DFT results

Q: What does r2SCAN meta-GGA give for LaNi (Pm$\bar{3}$m)?
A: The volume is 22.0 Å³ per atom.